Computed values

r2SCAN meta-GGA gives RbClF (space group I4/mmm, No. 139) a theoretical direct band gap of 3.487 eV.
DFT-LDA predicts that the (110) face of Ti2MnFe (space group Fm-3m, No. 225) (8.3 Å slab) has a work function Φ of 4.75 eV.
r2SCAN meta-GGA predicts that Hg incorporated on the In sublattice in InAuZrTe3 (space group P-1, No. 2) (1 out of 6) has a substitution energy of 0.40 eV.
r2SCAN meta-GGA gives Si incorporated on the C sublattice (site 4 of 4) in Ta7NbC8 (space group P2/m, No. 10) (1 out of 16) a mean density of states in a window of roughly ±0.4 eV centred on E_F of 0.304 states/eV per atom.
rVV10 gives a sheet of Pt2Se3Te (space group P21/m) (3 layers) a work function Φ of 5.10 eV.
DFT (PBEsol) predicts that Sr3Ca4 (space group I4/mmm, No. 139) has an E_f of 0.02 eV per atom.
r2SCAN meta-GGA predicts that the (010) surface of MnAlSi (space group Pnma) (9.1 Å film) (remark: doubtful) has a work function Φ of 4.37 eV.
HISS gives the (10-11) face of Y3Se2 (space group R-3c, No. 167) (11.3 Å slab) (remark: doubtful: it includes the strain energy of another functional's geometry) a specific surface energy of 0.82 J/m².
DFT (PBEsol) gives Y2Pd5Si2 (space group P4/mmm) a mean density of states in a window of roughly ±0.4 eV centred on E_F of 0.347 states/eV per atom.
HSEsol predicts that the (001) face of TaPt2 (space group I4/mmm, No. 139) (8.4 Å slab) has a theoretical VBM–CBM gap of 0.00 eV.
BEEF-vdW predicts that Mg3ZrPd4 (space group P4/mmm, No. 123) has a mean density of states in a window of roughly ±0.4 eV centred on E_F of 0.550 states/eV per atom.
HSE06 hybrid DFT predicts that a neutral Te-site vacancy in MgZnSeTe (space group R3m, No. 160) (pure-element reservoirs, 28-atom supercell) (remark: doubtful: it includes the strain energy of another functional's geometry) has an energy of formation of 2.77 eV.